{"formula": "Ta4NbV2", "sg": "Cmmm", "xc": "TPSS", "remark": "doubtful: it includes the strain energy of another functional's geometry", "Ta4V3–Ta4Nb3 mixing energy (P6/mmm endmembers as reference) [meV/atom]": -0.590}